Compound, Case, Theory, Dipole change Δμ per cell along the outward surface normal (TS minus starting surface) [e Å], Hirshfeld (stockholder) charge of the reacting iodine atom in the activated complex [e], Hirshfeld (stockholder) charge of the reacting hydrogen atom in the activated complex [e], Change in the slab's outward dipole per simulation cell from the unreacted surface to the products before desorption [e Å]
Si(110) with a monolayer of H (one on each outermost Si atom), "etch step (*Si)(*SiH)2SiI + HI(g) → (*SiH)2SiI2 + *SiH (HI breaking the Si-Si back bond), periodic slab with a lateral area of 1.25 nm²", r²SCAN+rVV10, -0.26, 0.01, -0.03, -0.11